DFT results

the reaction Mo(N(CH3)2)2* + O* → Mo(CH3NCH2)(N(CH3)2)* + OH* on Mo(321) was studied in optB88-vdW//rev-vdW-DF2 (remark: the same calculation in rev-vdW-DF2 missed its lab check), where its activation barrier from reactants adsorbed at infinite separation equals 1.18 eV.

the reaction Ru(dmpd)* + H* → Ru* + Hdmpd* on Ru(0001) (Hdmpd: 2,4-dimethyl-1,3-pentadiene, dmpd: 2,4-dimethylpentadienyl) was studied in rev-vdW-DF2 (remark: this method missed its lab check; the saddle is only one stage's, and another may be higher; DFT didn't follow the whole path), where its activation barrier from reactants adsorbed at infinite separation equals 1.27 eV.

Within r²SCAN+rVV10//rev-vdW-DF2, the elementary step cyclo[CCCH2CHCHCCH2CH]* + O* -> cyclo[CCCH2CHCHCCHCH]* + OH* on the Rh(111) surface (remark: the same calculation in rev-vdW-DF2 missed its lab check; the slab's lower magnetic state isn't used) is found to have an activation barrier from reactants adsorbed at infinite separation of 1.24 eV.

the reaction CH3NC(CH3)NC* + O* → CH2NC(CH3)NC* + OH* on Ir(111) was studied in optB88-vdW//rev-vdW-DF2 (remark: the same calculation in rev-vdW-DF2 missed its lab check), where its activation barrier from reactants adsorbed at infinite separation equals 1.28 eV.